rev-vdW-DF2 predicts that the reaction Ru(CH3CH)Cp(CO)2* → RuCp(CO)2* + CH3CH* on Ru(10-15) has a r(Ru···C) of the scissile bond in the transition structure of 2.45 Å, a TS imaginary mode frequency with a frozen slab (absolute value) of 102 cm^-1, a q_ads(TS), net Bader charge of -1.22 e and a ZPE difference between transition state and initial state of -0.03 eV.